Simulation summary

the gas-phase dissociative ionization e⁻ + BMe2F → BMe2⁺ + F + 2 e⁻
functional: CCSD(T)//ωB97X-D3(BJ)
remark: not checked against measurements
E_th (thermochemical, 0 K): 13.38 eV

gas-phase dissociation SnF4(OH2)⁻ (in loosely held pieces) → SnF3(OH2)⁻ (as loosely held pieces) + F
functional: ωB97M-V//ωB97X-D3(BJ)
remark: not checked against measurements
dissociation energy D_0: 2.76 eV

monoclinic (P21/c) Hf0.5Zr0.5O2 with Ta on 3.12% of the cation sites and N on 1.56% of the anion sites, stress-free, one quasi-random Zr16Hf15TaO63N cell
functional: hybrid DFT (HSE06)
remark: not checked against measurements
mean electronic dielectric constant: 4.46

zinc blende boron phosphide, hydrogen at an interstitial site, charge state -1, free-carrier scattering neglected, defect concentration 1 × 10²⁰ cm⁻³, T = 300 K, RTA
functional: r2SCAN + T-matrix and Boltzmann transport
remark: this method missed its lab check on dopants that give free carriers
phonon frequency at 50% thermal conductivity accumulation: 4.1 THz
MFP at the 50% point of the phonon thermal conductivity accumulation function: 980 nm

F-43m GaAs host with beryllium incorporated at 3.7% of the gallium lattice positions (8.1×10²⁰ cm⁻³), neutral dopants in a periodic supercell, undoped r2SCAN lattice parameters, without SOC
functional: LAK on r2SCAN geometries
remark: the same calculation in HSE06 missed its lab check
optical band gap widening of the undoped host with the same number of holes in the rigid-band model: 0.454 eV
rigid-band m*_opt of the dopant-free host at matched hole concentration: 0.431 mₑ
unscreened plasma frequency ħω_p (rigid-band model of the undoped host, same hole density): 1.61 eV

methyl-functionalized amorphous SiO2 (model of SiOCH) with 2.8 Si-CH3/nm² and 1.4 OH/nm², reaction PH2(tBu) → C4H10P* + H* (by P-H scission, with the H going to the surface's O, opening one of the surface's Si-O bonds; PH2(tBu) = (tert-butyl)phosphine), A = 1.45 nm² per cell
functional: optB88-vdW//r2SCAN+rVV10
remark: not checked against measurements; one patch of a glass that a learned potential made; the slab may have a lower form
reaction energy before product desorption, relative to the separated reactants: 1.40 eV

polar orthorhombic Hf0.5Zr0.5O2 (space group Pca2_1) with 3.12% of the cations replaced by Sc and 3.12% by Ta, zero pressure, one Hf15Zr15ScTaO64 SQS
functional: r2SCAN+rVV10
remark: not checked against measurements
lattice constant a: 5.245 Å
b-axis lattice constant: 5.033 Å
c-axis lattice parameter: 5.058 Å

PH3* → PH2* + H* on Mo(110)
functional: r2SCAN+rVV10//rev-vdW-DF2
remark: the same calculation in rev-vdW-DF2 missed its lab check; no saddle, as the path falls straight to the products; a reactant or product has no intact minimum; further bonds break past the saddle
apparent barrier along the proposed path, referenced to the gas-phase reactant: -1.91 eV

isolated system of one neutral helium atom and one neutral indium atom, lowest-lying state found, central collision (b = 0), energy in the centre-of-mass frame
functional: scalar-relativistic CCSD(T)
remark: not checked against measurements
turning-point distance for a collision energy of 1 eV: 1.870 Å
turning-point distance for a collision energy of 3 eV: 1.529 Å
turning-point distance for a collision energy of 10 eV: 1.201 Å
turning-point distance for a collision energy of 30 eV: 0.936 Å
turning-point distance for a collision energy of 100 eV: 0.660 Å
turning-point distance for a collision energy of 300 eV: 0.4521 Å

otherwise hydrogen-terminated Ge(110) surface, reaction CH3* + H* → CH4(g) (recombinative desorption) at two bonded surface atoms (Ge-CH3 and Sn-H), A = 1.36 nm² per surface cell
functional: RPBE//r2SCAN+rVV10
remark: not checked against measurements; the surface rearranged as it relaxed
energy of reaction to the separated products: -0.24 eV
E_rxn, adsorbed final state, no desorption: -0.11 eV
energy of desorption of the gaseous product: -0.14 eV

F-containing a-HfO2 after O → 2 F exchange at 3.3 O/nm² (rearranged structure), reaction O(surface) + 2 HF(g) → 2 F(surface) + H2O(g), surface area of 1.20 nm² per cell
functional: HSE06//r2SCAN+rVV10
remark: not checked against measurements; a rebuilt layer, which a real surface needn't reach; one patch of a glass that a learned potential made; the slab may be too thin
cumulative average reaction energy up to this coverage, starting from zero: -1.40 eV
avg. reaction energy, initial coverage 2.5 nm⁻², final coverage as stated: -1.32 eV

Ti_Hf in free-standing monolayer 1T-HfSe2
functional: rev-vdW-DF2
stable charge state at midgap Fermi level: 0.00 e

TaRhP [Pnma], r²SCAN meta-GGA geometry, axes labelled c, a, b from longest to shortest
functional: PBEsol + Boltzmann transport with a constant mean free path
remark: not checked against measurements
Δρ_⊥/ρ_0 (orbital, averaged over three axes, Bλ = 100 T·nm): 2.2 %
Δρ_⊥/ρ_0 (orbital, averaged over three axes, Bλ = 1000 T·nm): 58 %
three-axis-averaged longitudinal orbital magnetoresistance at Bλ = 100 T·nm: 1.7 %
three-axis-averaged longitudinal orbital magnetoresistance at Bλ = 1000 T·nm: 36 %

gaseous RuF(CO)2⁻, singlet, anion of: dicarbonylfluororuthenium
functional: ωB97X-D3(BJ)
Ru partial atomic charge (Hirshfeld): 0.08 e
F partial atomic charge (Hirshfeld): -0.44 e
q_Hirshfeld per CO ligand: -0.32 e

the reaction CuO(acac)* → CuO* + acac* on Cu(111), acac: acetylacetonate
functional: harmonic transition-state theory on rev-vdW-DF2
remark: this method missed its lab check on barriers; an earlier saddle may be higher
200 °C forward rate constant, log10(k/s⁻¹): 4.2
300 °C forward rate constant, log10(k/s⁻¹): 5.8
400 °C forward rate constant, log10(k/s⁻¹): 7.0
log10 of the site-normalized backward rate constant in s⁻¹ at unit coverages, 300 °C: 12.6

amorphous In2O3 containing an H_i defect, 180-atom supercell, sample 1
functional: HISS + transition-state theory with r2SCAN prefactors
remark: a learned potential made the glass; the activation energy is too high, to judge by measurements
log10 D (cm²/s) at 100 °C, q = +1: -16.8
log10 D (cm²/s) at 200 °C, q = +1: -13.8
log10 D (cm²/s) at 300 °C, q = +1: -11.8
log10 D (cm²/s) at 400 °C, q = +1: -10.4

WC-type tantalum mononitride, vacancy-mediated germanium diffusion on the tantalum sublattice, path: the lowest for long-range travel within one plane
functional: DFT (r2SCAN)
remark: a rival form or path lies close; not checked against measurements
lowest principal component of the activation elastic dipole tensor, transition state minus the orientation average of the ground state (positive if the crystal expands): 5.1 eV
intermediate principal value of the saddle-point elastic dipole tensor relative to the orientation-averaged ground state (positive = expansive): 7.0 eV
largest eigenvalue of ΔP_ij = P_ij(saddle) − ⟨P_ij(ground state)⟩ averaged over orientations (positive for lattice expansion): 12.9 eV

reaction PhEt* + O* → cyclo[C(CH2CH2)CHCHCHCHCH]* + OH* on Ru(10-15), PhEt: ethylbenzene
functional: harmonic transition-state theory on rev-vdW-DF2
remark: this method missed its lab check on barriers
log10 of the site-normalized forward rate constant in s⁻¹ at unit coverages, 200 °C: -3.0
log10 of the site-normalized forward rate constant in s⁻¹ at unit coverages, 300 °C: -0.4
log10 of the site-normalized forward rate constant in s⁻¹ at unit coverages, 400 °C: 1.5
log10 of the site-normalized backward rate constant in s⁻¹ at unit coverages, 300 °C: 0.2

amorphous In-Ga-Zn oxide (In:Ga:Zn = 4:2:3), O atom (bonded to 3 In and 1 Zn at 2.02 to 2.25 Å), defect-free, quenched sample 4
functional: DFT (r2SCAN)
remark: such values missed their lab check; a learned potential made the glass
¹⁷O C_Q: 1.66 MHz
quadrupolar asymmetry parameter η_Q: 0.55

gas-phase reaction SeH(tBu) → SeH2 + Me2C=CH2
functional: ωB97M-V//PBE0-D3(BJ)
remark: not checked against measurements; the program warned about an electronic state
enthalpy of activation at 298 K (one step): 232.4 kJ/mol
Gibbs activation energy of the one-step reaction at 298 K and 1 bar: 226 kJ/mol
Gibbs activation energy of the one-step reaction at 500 K and 1 bar: 223 kJ/mol
Gibbs activation energy of the one-step reaction at 700 K and 1 bar: 220 kJ/mol

α-GeSe [Pnma], Zn on Ge's site
functional: r2SCAN+rVV10
shortest Zn–Se bond length, q = 0: 2.35 Å
Zn displacement from the ideal lattice site, charge state 0: 0.85 Å
shortest Zn–Se bond length, q = -2: 2.60 Å
Zn displacement from the ideal lattice site, charge state -2: 0.44 Å

Ru(0001) (bare) versus SiOCH, represented by methylated amorphous SiO2 with 2.8 Si–CH3 and 1.4 OH per nm², initial uptake of tricarbonyl(trimethylenemethane)ruthenium after the inhibitor 2,2,6,6-tetramethyl-3,5-heptanedione (enol) (100 Pa; a full layer wherever it stays), at 10 Pa precursor
functional: transition-state theory on optB88-vdW//r2SCAN+rVV10 (no better than guessing on published processes)
remark: r2SCAN+rVV10 missed its lab check on sticking probabilities; first steps on ideal surfaces, not a film's selectivity; one patch of a glass that a learned potential made; the limits are for a further step that takes 1 s or no time; the slab may have a lower form; this approach missed its lab check on selectivity; uptake on Ru(0001) is rough; uptake on SiOCH may be too low
lower bound on log10(r_uptake on Ru(0001) / r_uptake on SiOCH) at 250 °C: -9.6
lower bound on log10(r_uptake on Ru(0001) / r_uptake on SiOCH) at 350 °C: -8.1
log10(uptake rate on Ru(0001) / uptake rate on SiOCH) at 250 °C, upper limit: -7.9
log10(uptake rate on Ru(0001) / uptake rate on SiOCH) at 350 °C, upper limit: -4.6

dissociative ionization of gas-phase As2H4 by electron impact to give AsH2AsH⁺ + H + 2e⁻, parent molecule: diarsane
functional: B2GP-PLYP-D3(BJ)//ωB97X-D3(BJ)
remark: this method's mean absolute error is over its lab check's limit
E_th (thermochemical, 0 K): 11.04 eV

rutile TiO2 with 1 Ti replaced by Sb and 1 O by N in a supercell of 8 formula units, lowest-energy atomic arrangement found, Imm2 after optimization at zero stress, referred to ideal rutile axes a ≤ b
functional: DFT (PBEsol)
remark: not checked against measurements
a: 4.617 Å
b-axis length: 4.617 Å
c-axis lattice constant: 2.979 Å
V_cell/Z: 31.75 Å³
largest departure of a unit-cell angle from 90°: 0.2 deg

H2O(aq) + Y(OH)2(OHf(OH)3)(H2O)(aq) → Hf(OH)4(aq) + Y(OH)3(H2O)(aq), 1 mol dm⁻³ in pure water, undissociated forms, no explicit solvent
functional: ωB97M-V/SMD//B3LYP-D4
remark: checked against only a few measurements
reaction Gibbs energy Δ_rG at 25 °C: 10.3 kJ/mol
reaction energy (electronic, no ZPE or thermal corrections): 48.4 kJ/mol

Si substituting for Hf near the a-HfO2/a-InGaZnO4 interface, z = 2.5 Å into a-HfO2 (z = 0 at interface 2), bonding neighbors: 6 O
functional: hybrid DFT (HSE06)
remark: one site in one model
M_tot (spin) for charge state 0: 0.00 μB
shortest bond length of the Si atom, to O, charge state 0: 1.619 Å
IAO charge of the Si atom, charge state 0: 1.70 e

the intermediate in the aqueous oxidation of the Si-H bond of Si(OSiH3)(SiH3)(OH)-H (a cluster model of silicon with oxygen) by H2O2, 3 further explicit waters, etchant at 1 mol/L, multistep oxidation; at this point: adduct
functional: B3LYP-D4/C-PCM
distance between the central Si and the leaving H: 1.488 Å

gaseous ReI, name: rhenium monoiodide
functional: ωB97X-D3(BJ)
remark: a ground state's spin is unsure
distance between the rhenium and iodine atoms: 2.650 Å

YCoC2 [Amm2], r2SCAN structure, axes a < b < c
functional: LAK
ballistic conductance per unit area across the (111) plane: 0.278 ×10¹⁵ S/m²

gaseous PtOF⁻, triplet, anion of: fluorooxoplatinum
functional: ωB97X-D3(BJ)
ZPE correction: 0.112 eV

R3m InGaZnO4 with 25% of the Zn atoms replaced by W (3.1×10²¹ cm⁻³), layered Ga/Zn ordering, periodically repeated neutral impurities of C_s symmetry, r2SCAN lattice of the pure host crystal, spin-orbit coupling not included
functional: TASK on r2SCAN geometries
remark: not checked against measurements; another form is close in energy, and other methods may prefer it; its carriers are neither clearly free nor bound; the conduction band edge is ill-defined
majority-spin energy shift due to doping of the lowest-lying state of the split conduction band bottom: -0.617 eV
share of spectral weight held by the lowest level resulting from the splitting of the majority-spin CBM: 67 %
doping-induced shift of the second-lowest sublevel of the split conduction band edge (majority spin): 0.003 eV
spectral weight of the second-lowest level into which the conduction band edge splits (majority spin): 19 %
shift on doping of the third-lowest level into which the conduction band edge splits (majority spin): 1.087 eV
spectral weight of the third-lowest level into which the conduction band edge splits (majority spin): 12 %

gaseous SiH3(OtBu), name: (tert-butoxy)silane
functional: binary-encounter-Bethe (BEB) theory on Hartree-Fock orbitals with an ωB97M-V threshold
remark: not checked against measurements
total ionisation cross section σ_ion for 12 eV electrons: 0.209 Å²
total ionisation cross section σ_ion for 15 eV electrons: 1.25 Å²
total ionisation cross section σ_ion for 20 eV electrons: 4.60 Å²
total ionisation cross section σ_ion for 30 eV electrons: 9.92 Å²
total ionisation cross section σ_ion for 50 eV electrons: 14.5 Å²
total ionisation cross section σ_ion for 70 eV electrons: 15.5 Å²